Calculated properties

Within PBE0-D3(BJ)//ωB97X-D3(BJ), the gas-phase ion-pair formation e⁻ + Zr(NH2)(NMe2) → Zr(NMe2)⁺ (rearranged) + NH2⁻ + e⁻ (remark: not checked against measurements; a ground state's spin is unsure) is found to have a thermochemical threshold E_th(0 K) of 9.29 eV.
Ba-doped SrTiO3 perovskite (3 Ba replacing Sr per 4 f.u.) (lowest arrangement found, (110) film at 0% biaxial strain, space group Pm, pseudocubic axes a ≤ b, single domain at 0 K and fixed strain) was studied in r2SCAN+rVV10 with PBEsol's Born charges and ε∞ (remark: this method missed its lab check; for one orientation of the dopants; the cell is polar, so this may be a frozen ferroelectric's response; r2SCAN+rVV10 missed a lab check of how strain shifts anatase's soft mode; omits the quantum motion that keeps real SrTiO3 non-polar), where its field-induced polarization perpendicular to the film at 1 MV/cm, for the softer field polarity equals 5.49 μC cm⁻² and its volumetric energy storage density (ESD) at 1 MV/cm across the film thickness in the softer bias polarity equals 2.96 J/cm³.
Within DFT (r2SCAN), antipolar orthorhombic (Pbca) ZrO2 with Gd on 12.5% of the cation sites, Ti on 6.25% of the cation sites and compensating vacancies on 3.12% of the O sites (stress-free, one quasi-random Zr26Gd4Ti2O62 cell) (remark: not checked against measurements) is found to have a shortest cell edge in the pseudocubic setting of 5.091 Å, an intermediate-length cell edge in the pseudocubic setting of 5.151 Å and a longest pseudocubic lattice constant of 5.283 Å.
Within r2SCAN on r2SCAN+rVV10 geometries, one H2O molecule in fluorosilicate glass (SiOF) with 7% F (modelled as Si36F8O68) (at one cell's lowest site, centred 3.23 Å from the nearest atom of the undisturbed glass, closest contact H to F 2.33 Å) (remark: not checked against measurements; the glass is a bond-switching model) is found to have an E_sol (vs. free gas, < 0 if bound) of -0.40 eV.